Task: estimate the r²SCAN+SOC result for Ta2Re3W2 in Cm, #8.
Answer: N(E) within ~0.4 eV of EF 0.533 states/eV per atom

Q: What does r²SCAN+rVV10 give for Zr5Mo in P4/mmm?
A: The N(E) within ~0.4 eV of EF is 1.409 states/eV per atom.

Task: estimate the r2SCAN result for a neutral Ga-on-Mg antisite defect (next to 8 Mg and 4 Sn) in Mg6GaSn in P4/mmm, #123 (periodic cell with 32 atoms).
Answer: N(E) within ~0.4 eV of EF 0.353 states/eV per atom

Task: estimate the PBEsol result for Cd2SnGeAs4 in I-42m.
Answer: N(E) within ~0.4 eV of EF 0.162 states/eV per atom

Task: estimate the HSE12s result for Mo substituting for Ta in TiTa2W3 in P4/mmm, #123 (substituted fraction x = 1/8).
Answer: N(E) within ~0.4 eV of EF 0.866 states/eV per atom

Q: What does HSE06 give for Sn substituting for Sb (site 4 of 4) in In5GaAs2Sb4 in Pm, #6 (substituted fraction x = 1/8)?
A: The N(E) within ~0.4 eV of EF is 0.386 states/eV per atom.

Measurements on MnB2 (P6/mmm) find an ordered moment of 2.6 μB (for Mn, 77 K).
Task: estimate the optB86b-vdW result for AlB2-type MnB2.
Answer: N(E) within ~0.4 eV of EF 0.275 states/eV per atom and largest atomic spin magnetic moment 2.360 μB

Task: estimate the r2SCAN result for Mn2Pd3Au6 in C2/m, #12.
Answer: N(E) within ~0.4 eV of EF 0.346 states/eV per atom, spin polarisation near the Fermi level -17.27 % and largest atomic spin magnetic moment 4.238 μB

Task: estimate the optB88-vdW result for a neutral vanadium-on-Cr antisite defect (14-fold site) in V2Cr3 in I4/mmm, #139 (periodic cell with 25 atoms).
Answer: N(E) within ~0.4 eV of EF 0.867 states/eV per atom

Q: What does AM05 give for Pt2CuAl3 in P4/mmm, #123?
A: The N(E) within ~0.4 eV of EF is 0.290 states/eV per atom.

Q: What does vdW-DF3-opt2 give for MgCd3Ga5 in Fmm2?
A: The N(E) within ~0.4 eV of EF is 0.383 states/eV per atom and the mixing enthalpy with respect to I4/mmm MgCd8 and I4/mmm MgGa8 is 27.35 meV per atom.

Q: What does r2SCAN give for C substituting for N (site 4 of 4) in Ti5Ta3N4 in P4mm, #99 (substituted fraction x = 1/16) (remark: doubtful: the cells may differ in a second way, such as a distortion that only some of them made, so their differences needn't come from the stated change)?
A: The N(E) within ~0.4 eV of EF is 0.508 states/eV per atom.

Task: estimate the AM05 result for Zn substituting for Al (site 2 of 4) in TiCo2Ni3Al4 in P4mm, #99 (25% Zn substitution).
Answer: N(E) within ~0.4 eV of EF 0.651 states/eV per atom

Q: What does LDA give for a neutral Sc monovacancy (9-fold site) in Sc2V2GeSi in P4mm, #99 (periodic cell with 24 atoms)?
A: The N(E) within ~0.4 eV of EF is 0.825 states/eV per atom and the largest atomic spin magnetic moment is 0.000 μB.

Q: What does vdW-DF2 give for a neutral Ag monovacancy in Hf2ZrAgN in P4/mmm, #123 (periodic cell with 30 atoms)?
A: The N(E) within ~0.4 eV of EF is 0.784 states/eV per atom.

Q: What does r2SCAN give for a neutral Rh-on-Ag antisite defect in Mg6RhAg2 in P-3m1, #164 (periodic cell with 36 atoms)?
A: The N(E) within ~0.4 eV of EF is 0.357 states/eV per atom.

Task: estimate the PBEsol result for CrMn3Ni2 in Amm2, #38.
Answer: N(E) within ~0.4 eV of EF 1.311 states/eV per atom

Q: What does HSE06 give for Ca2Cu3AlGe4 in P-4m2, #115?
A: The N(E) within ~0.4 eV of EF is 0.218 states/eV per atom.

Task: estimate the HSE06 result for Cl substituting for Te in La3RuTe in C2/m (1 in 6) (remark: doubtful: the cells may differ in a second way, such as a distortion that only some of them made, so their differences needn't come from the stated change).
Answer: N(E) within ~0.4 eV of EF 0.582 states/eV per atom

Task: estimate the AM05 result for Au3In4Bi3 in P3m1, #156.
Answer: N(E) within ~0.4 eV of EF 0.421 states/eV per atom

Task: estimate the PBEsol result for a neutral Cu monovacancy in SrRuCuO5 in C2/c, #15 (periodic cell with 32 atoms).
Answer: N(E) within ~0.4 eV of EF 0.612 states/eV per atom

Q: What does r2SCAN give for TiMo2Si3Ge3 in C2?
A: The N(E) within ~0.4 eV of EF is 0.345 states/eV per atom and the mixing enthalpy with respect to C222 TiMo2Ge6 and C222 TiMo2Si6 is 30.46 meV per atom.

Q: What does r²SCAN+SOC give for MgSc2Ge2 in P4/mbm, #127?
A: The N(E) within ~0.4 eV of EF is 0.324 states/eV per atom.

Task: estimate the rVV10 result for Na substituting for Zr in ZrTiSe4 in P2/m (1 in 4).
Answer: N(E) within ~0.4 eV of EF 0.403 states/eV per atom